[r2SCAN+rVV10] C26H20N2O4S4 [P-1]: occupation n_2p per N atom = 3.0, mean energy of the filled nitrogen 2p states measured from the valence band edge = -5.32 eV, occupation n_3p per S atom = 3.7, mean energy of the filled sulfur 3p states measured from the valence band edge = -4.39 eV